Calculated properties

## orthorhombic Sc2AlN3 [Immm, no. 71]
PBEsol results
Debye temperature from elastic wave velocities: 924.1 K

## B5N4Sb [I-4]
RPA@r2SCAN results
enthalpy of formation: -0.13 eV per atom